Simulation summary

r2SCAN gives In₄RhCa (Cmcm, no. 63) a 450 nm reflectance of 58 %, a 550 nm reflectance of 62 %, a 633 nm reflectance of 67 % and a 650 nm reflectance of 67 %.

r2SCAN+rVV10 predicts that SnYSe (I4/mmm, no. 139) has a Bader partial charge averaged over Y sites of 1.84 e, a Bader partial charge averaged over Sn sites of -0.49 e and a Bader partial charge averaged over Se sites of -1.36 e.